Simulation summary

| Compound | Case | Theory | Result |
|---|---|---|---|
| α-zinc metaphosphate | C at the O position (CO), Wyckoff site 8f, x = 0.15, y = 0.26, z = 0.19, optimal growth conditions for forming this defect | r2SCAN with HSE06 band edges | formation energy with Fermi level at valence band top (charge +4) -2.99 eV; formation energy with Fermi level at valence band top (charge +3) -1.46 eV; formation energy with Fermi level at valence band top (charge +2) -0.48 eV |
| GaAs/In0.25Al0.75As0.25P0.75 on GaAs(001) | - | HSE06 with spin–orbit coupling | electron barrier from the first layer into the second 0.046 eV |